## 4H-SiC (P63mc), F on C's site, in its lowest form at each charge
DD-r²SCAN results
remark: its two charges lie on unlike sites or axes; not checked against measurements
transition level above valence band (+3/+1): 1.18 eV
pressure coefficient of the transition level's height above the valence band (+3/+1): -1 meV/GPa
pressure coefficient of the transition level's depth below the conduction band (+3/+1): 4 meV/GPa

## alpha-quartz SiO2 (P3221), vacancy of O next to a vacancy of O, in its lowest form at each charge
r²SCAN results
remark: its two charges lie on unlike sites or axes; not checked against measurements
transition level above valence band (0/-1): 6.35 eV
pressure coefficient of the transition level's height above the valence band (0/-1): 57 meV/GPa
pressure coefficient of the transition level's depth below the conduction band (0/-1): 36 meV/GPa

## cubic C (Fd$\bar{3}$m), substitutional hafnium impurity ($\mathrm{Hf_{C}}$)
G0W0 from r²SCAN + r²SCAN relaxation energies results
remark: spin-orbit coupling matters here, and is left out; less sure for a partly filled d or f shell; the host's gap may be too narrow; not converged with the cell's size; not checked against measurements
transition level above valence band (+1/0): 0.79 eV

## vacancy of Se beside a vacancy of Se across the layer in free-standing monolayer SnSe (puckered)
rev-vdW-DF2 results
remark: one charge is never the lowest in HSE06 (negative U); such values missed their lab check
transition level above valence band (+1/0): 0.09 eV
transition level below conduction band (+1/0): 0.92 eV
transition level relative to the vacuum level (+1/0): -4.45 eV

## additional copper atom in the amorphous Zn$_2$SiO$_4$ matrix, mean over cells' lowest sites
r²SCAN+rVV10 on r²SCAN geometries results
remark: not checked against measurements; a learned potential made the glass
transition level above valence band (+2/+1): 1.14 eV

## monoclinic HfO$_2$ (P2$_1$/c), ruthenium dopant on a hafnium site ($\mathrm{Ru_{Hf}}$), net spin 1 μB at charge -3 and 0 μB at charge -4, in a metastable form at charge -3
HSE results
remark: one charge is never the lowest (negative U)
transition level above valence band (-3/-4): 4.78 eV
transition level below conduction band (-3/-4): 0.94 eV

## tellurantimony (Sb$_2$Te$_3$), ruthenium at an interstitial site ($\mathrm{Ru_{i}}$)
r²SCAN+rVV10 with HSE06 band edges results
remark: an unsure finite-size correction; a lower state may be missing; spin-orbit coupling matters here, and is left out; less sure for a partly filled d or f shell; a charge may not be stable; this method missed its lab check
transition level above valence band (+1/-2): 0.20 eV
transition level below conduction band (+1/-2): 0.23 eV

## ZrO2 (Pca21), interstitial Cl
HSE results
remark: a lower state may be missing; the guest may have taken a host atom's site; the host's gap may be too narrow; this method missed its lab check
transition level above valence band (+1/-1): 2.22 eV
transition level below conduction band (+1/-1): 3.31 eV
transition level above valence band (-1/-2): 4.93 eV
transition level below conduction band (-1/-2): 0.60 eV

## N adatom defect in free-standing monolayer WS$_2$ (2H phase)
dielectric-dependent range-separated hybrid r²SCAN results
remark: the same atoms are lower as another defect; such values missed their lab check
transition level above valence band (+1/0): 0.52 eV
transition level below conduction band (+1/0): 2.40 eV
transition level relative to the vacuum level (+1/0): -5.91 eV
transition level above valence band (0/-1): 1.87 eV
transition level below conduction band (0/-1): 1.06 eV
transition level relative to the vacuum level (0/-1): -4.56 eV

## orthorhombic GeSe, arsenic dopant on a germanium site ($\mathrm{As_{Ge}}$)
HSE results
remark: this method missed its lab check
transition level above valence band (+1/-1): 0.95 eV
transition level below conduction band (+1/-1): 0.42 eV

## AsIn, barium dopant on an indium site ($\mathrm{Ba_{In}}$)
HSE results
remark: not converged with the cell's size; spin-orbit coupling matters here, and is left out; this method missed its lab check
transition level above valence band (+1/0): 0.22 eV
transition level below conduction band (+1/0): 0.21 eV

## In_Mo in free-standing monolayer 2H-MoTe$_2$
rev-vdW-DF2 results
remark: its spin or shape changed in this method; such values missed their lab check
transition level above valence band (0/-1): 0.65 eV
transition level below conduction band (0/-1): 0.45 eV
transition level relative to the vacuum level (0/-1): -4.43 eV
transition level above valence band (-1/-2): 1.27 eV
transition level below conduction band (-1/-2): -0.16 eV
transition level relative to the vacuum level (-1/-2): -3.81 eV

## vanadium on W's site in free-standing monolayer WSSe (Janus 2H)
r²SCAN+rVV10 results
remark: such values missed their lab check
transition level above valence band (0/-1): 0.60 eV
transition level below conduction band (0/-1): 1.25 eV
transition level relative to the vacuum level (0/-1): -5.07 eV

## CuAu-I Ga$_{0.5}$Al$_{0.5}$As, antimony dopant on an aluminum site ($\mathrm{Sb_{Al}}$), an ordered alloy
r²SCAN with HSE06 band edges results
transition level above valence band (+2/+1): 0.83 eV
transition level below conduction band (+2/+1): 1.02 eV
transition level above valence band (+1/0): 1.29 eV
transition level below conduction band (+1/0): 0.55 eV

## zircon-type HfO$_4$Si, phosphorus at an interstitial site ($\mathrm{P_{i}}$)
r²SCAN with HSE06 band edges results
remark: a lower state may be missing; an unsure finite-size correction; the host's gap may be too narrow
transition level above valence band (+5/+3): 2.58 eV
transition level below conduction band (+5/+3): 4.66 eV
transition level above valence band (+3/+1): 3.70 eV
transition level below conduction band (+3/+1): 3.54 eV

## Co adatom on free-standing monolayer h-BN
r²SCAN+rVV10 with spin–orbit coupling results
remark: such values missed their lab check
transition level above valence band (+1/0): 1.15 eV
transition level relative to the vacuum level (+1/0): -4.89 eV
transition level above valence band (0/-1): 4.43 eV
transition level relative to the vacuum level (0/-1): -1.61 eV

## cubic SrTiO3 (Pm-3m), In on Sr's site
HSE results
remark: the host's gap is unsure; this method missed its lab check
transition level above valence band (+1/-1): 2.88 eV
transition level below conduction band (+1/-1): 0.45 eV

## W adatom on a freestanding WSi$_2$N$_4$ monolayer
dielectric-dependent range-separated hybrid r²SCAN results
remark: such values missed their lab check
transition level above valence band (+1/0): 1.28 eV
transition level below conduction band (+1/0): 1.98 eV
transition level relative to the vacuum level (+1/0): -4.51 eV
transition level above valence band (0/-1): 2.45 eV
transition level below conduction band (0/-1): 0.81 eV
transition level relative to the vacuum level (0/-1): -3.34 eV

## alpha-quartz GeO$_2$, chromium dopant on a germanium site ($\mathrm{Cr_{Ge}}$)
HSE results
remark: less sure for a partly filled d or f shell; the host's gap may be too narrow; this method missed its lab check
transition level above valence band (+2/+1): 0.92 eV
transition level below conduction band (+2/+1): 4.94 eV
transition level above valence band (+1/0): 2.12 eV
transition level below conduction band (+1/0): 3.74 eV
transition level above valence band (0/-1): 4.72 eV
transition level below conduction band (0/-1): 1.14 eV

## interstitial oxygen in amorphous indium zinc oxide (In:Zn = 2:1), at a site where it rests at charge 0 as a peroxide ion, with O bonded to In at 2.11 Å, In at 2.23 Å, and O bonded to Zn at 1.97 Å, In at 2.20 Å
HSE results
remark: a learned potential made the glass; not checked against measurements, and a related check on crystals missed; one site in one model
transition level above valence band (0/-2): 1.62 eV

## 3R-MoS$_2$, boron dopant on a sulfur site ($\mathrm{B_{S}}$), on the 3a site with 3 Mo neighbours at a mean 2.40 Å
DD-RSH-CAM results
remark: may be too deep
transition level above valence band (0/-1): 0.09 eV
transition level below conduction band (0/-1): 1.30 eV

## B-O$_5$Ta$_2$, boron dopant on a tantalum site ($\mathrm{B_{Ta}}$)
G0W0 from r²SCAN + r²SCAN relaxation energies results
remark: a charge may not be stable; the carriers may be the host's own; the host's gap is unsure; the carriers probably lie mostly on the host's atoms; not converged with the cell's size; not checked against measurements
transition level above valence band (+4/+3): 0.34 eV

## Si, substitutional vanadium impurity, net spin 1 μB at charge 0 and 2 μB at charge -1
HSE results
remark: the spin is unsure
transition level above valence band (0/-1): 0.22 eV
transition level below conduction band (0/-1): 0.92 eV

## bixbyite In$_2$O$_3$, vanadium dopant on an indium site, on the 24d site with 6 O neighbours at a mean 2.19 Å
DD-RSH-CAM results
remark: less sure for a partly filled d or f shell; the host's gap may be too wide; this method missed its lab check
transition level above valence band (+2/+1): 1.71 eV
transition level below conduction band (+2/+1): 1.97 eV
transition level above valence band (+1/0): 2.43 eV
transition level below conduction band (+1/0): 1.25 eV

## hexagonal La$_2$O$_3$ (P$\bar{3}$m1), palladium at an interstitial site ($\mathrm{Pd_{i}}$)
r²SCAN with HSE06 band edges results
remark: a lower state may be missing; less sure for a partly filled d or f shell; r2SCAN misplaces the host's 4f levels; the host's gap may be too narrow
transition level above valence band (+2/+1): 2.15 eV
transition level below conduction band (+2/+1): 3.14 eV
transition level above valence band (+1/0): 2.67 eV
transition level below conduction band (+1/0): 2.61 eV

## additional germanium atom in the amorphous SiO$_2$ matrix, mean over cells' lowest sites
HSE06 on r²SCAN geometries results
remark: not checked against measurements; a learned potential made the glass
transition level above valence band (+2/+1): 3.15 eV
transition level above valence band (+1/0): 3.78 eV

## an extra Li atom in densified amorphous SiO2, mean over cells' lowest sites
HSE06 on r²SCAN geometries results
remark: not checked against measurements; the glass is a bond-switching model; charge or spin leaves the guest in some cells
transition level above valence band (+1/0): 6.26 eV

## OZn, nitrogen dopant on an oxygen site ($\mathrm{N_{O}}$), in its lowest form at each charge
r²SCAN results
remark: not checked against measurements
transition level above valence band (0/-1): 0.68 eV
pressure coefficient of the transition level's height above the valence band (0/-1): 0 meV/GPa
pressure coefficient of the transition level's depth below the conduction band (0/-1): 11 meV/GPa
measured: OZn (P63mc): defect level above the valence band = 180 meV (for N, acceptor, photoluminescence)

## Ge, lattice vacancy ($\mathrm{V_{Ge}}$), net spin 0 μB at charge 0 and 1 μB at charge -1
DD-r²SCAN results
remark: the spin is unsure; depends on the cell's size
transition level above valence band (0/-1): 0.21 eV
transition level below conduction band (0/-1): 0.50 eV

## GaN, niobium dopant on a gallium site ($\mathrm{Nb_{Ga}}$), net spin 0 μB at charge +2 and 1 μB at charge +1
DD-r²SCAN results
transition level above valence band (+2/+1): 2.54 eV
transition level below conduction band (+2/+1): 1.15 eV

## an adatom of Ga on free-standing monolayer GaSe
dielectric-dependent range-separated hybrid r²SCAN results
remark: such values missed their lab check
transition level above valence band (+1/0): 2.63 eV
transition level below conduction band (+1/0): 1.10 eV
transition level relative to the vacuum level (+1/0): -4.16 eV
transition level above valence band (0/-1): 2.68 eV
transition level below conduction band (0/-1): 1.06 eV
transition level relative to the vacuum level (0/-1): -4.12 eV

## Si2ON2 (Cmc21), interstitial Ti
r²SCAN with HSE06 band edges results
remark: a lower state may be missing; less sure for a partly filled d or f shell; the host's gap may be too narrow; the guest may have taken a host atom's site
transition level above valence band (-1/-2): 5.34 eV
transition level below conduction band (-1/-2): 1.27 eV